Simulation summary

r2SCAN meta-GGA gives an In atom (bonded to 5 O; 3.81 Å from the defect) at an O vacancy (charge +2; the missing O was bonded to 1 Ga and 2 Zn; nearest metals Zn at 2.0 Å, Zn at 2.0 Å, Ga at 2.6 Å, Ga at 2.9 Å and In at 3.7 Å) in amorphous InGaZnO<sub>4</sub> (a-InGaZnO<sub>4</sub>) (remark: such values missed their lab check, which had only other elements; a learned potential made the glass; includes a lasting rearrangement of the glass; the sign means little, as η is near 1) a ¹¹⁵In NMR quadrupolar coupling parameter C_Q of 237 MHz and an electric field gradient asymmetry parameter of 0.95.
r2SCAN + T-matrix and Boltzmann transport predicts that a tellurium-on-carbon substitution in 3C-SiC (N<sub>defect</sub> = 1e20 cm^-3, charge state +2, free-carrier scattering omitted) (remark: this method missed its lab check on dopants that give free carriers; may not be converged in the phonon mesh) has a lattice thermal conductivity at room temperature with defect scattering from the mass difference only of 189 W/mK.
RPBE predicts that S on Ru's site in Ru in P63/mmc (remark: not checked against measurements) has a formation energy relative to the most stable S site of 0.00 eV.
r2SCAN+rVV10 gives the band of the Si-N stretch of N bonded to Hf and two Si (mixed with the Hf-N stretch of N bonded to Hf and two Si; skeletal bend at Si bonded to four N; one mode per cell) at the reacting site after the step Hf(NEtMe)4 → Hf(NEtMe)3* + NEtMe* on β-Si<sub>3</sub>N<sub>4</sub>(0001) with no adsorbed species (cell area 1.5 nm²) (remark: the product may have lower forms; less sure, as it couples to atoms that were held) a proportion of the band due to the named motion of 34 %.
PBE0-D3(BJ) on r2SCAN+rVV10 geometries gives one H2 molecule in trigonally bonded (sp²) a-BN (at the migration bottleneck of one glass model, inside a ring with 9 B and 9 N members, centred 2.15 Å from the nearest atom before gas insertion, tightest contact 1.96 Å from guest H to host N) (remark: not checked against measurements; the glass is a bond-switching model; for the intact gas, which may also react with the glass) a permeation activation energy E<sub>P</sub> (maximum along the most favorable pathway through the glass, measured from the free gas) of 0.39 eV and an E<sub>a</sub> for diffusion (highest transition state on the easiest route through the glass vs. the most stable site) of 0.55 eV.
r2SCAN+rVV10 predicts that an O atom (bonded to C and Nb; one of 5 alike) of gaseous pentaethoxoniobium (Nb(OEt)5) (isolated molecular species) has an interatomic distance between bonded O and C atoms of 1.40 Å and an interatomic distance between bonded O and Nb atoms of 1.91 Å.
r2SCAN+rVV10 predicts that WCl<sub>5</sub> adsorbed on a bare TiN(100) slab (undissociated, 0.86 molecules/nm²) (remark: this method missed its lab check) has an adsorption energy (negative if bound) of -5.82 eV.
r2SCAN meta-GGA gives Li/Hf co-substituted wurtzite GaN with cation-site fractions of 12.5% Li and 25% Hf (fully relaxed, single Ga<sub>30</sub>Hf<sub>12</sub>Li<sub>6</sub>N<sub>48</sub> SQS) (remark: the same calculation in r2SCAN+rVV10 missed its lab check) a high-frequency dielectric constant perpendicular to the c axis of 5.71 and an ε<sub>∞</sub> parallel to c of 6.01.
HSE06 ΔSCF on r2SCAN+rVV10 geometries gives an O atom (in CO; bonded to C) of reacted CO (inserted into a surface Si-Si bond) on F-terminated Si(100)-(2×1) (one F per dimer atom) (adsorbed at a surface density of 0.85 × 10¹⁴ per cm²) (remark: other products may be lower; less sure, as electrons probably drifted into a level that the hole pulls down) an O 1s core-level binding energy (CLBE, from the surface's pre-adsorption vacuum level, aligned to one measured peak) of 537.08 eV.
r2SCAN + a Boltzmann size-effect model predicts that φ-AgIn<sub>2</sub> in I4/mcm (single-crystalline, (100) top surface, in-plane current with I ⟂ [001], specularity parameter p = 0 at all surfaces) (remark: not checked against measurements; its bulk resistivity comes from a calculation that missed its lab check) has a 295 K resistivity of a square nanowire, 5 nm × 5 nm cross-section of 35.1 micro-ohm cm, a 295 K resistivity of a square nanowire, 10 nm × 10 nm cross-section of 23.5 micro-ohm cm and a 295 K resistivity of a square nanowire, 20 nm × 20 nm cross-section of 17.8 micro-ohm cm.
scalar-relativistic r2SCAN predicts that a two-atom system of uncharged Zn and Se in free space (lowest-lying state found, measured from the free-atom dissociation limit) (remark: not checked against measurements) has an E<sub>int</sub> at R = 2 Å of -1.132 eV and an E<sub>int</sub> at R = 2.2 Å of -1.290 eV.
HSE06 (relaxed in HSE06) gives an O vacancy filled by one H in amorphous In-Ga-Zn oxide, In:Ga:Zn atomic ratio 4:2:3 (Fermi energy set to the CBM, with respect to ½O<sub>2</sub> and ½H<sub>2</sub>) (remark: a learned potential made the glass; not checked against measurements) a standard deviation of the formation energy over sites, charge state +1 of 0.29 eV.